PBEsol run on Ba2O8I3Br (space group C2) (remark: doubtful: the cell and its end members may not have kept one structure) finished: formation energy referenced to the Ccce phases of BaO4Br2 and BaO4I2 = 1.009 meV atom⁻¹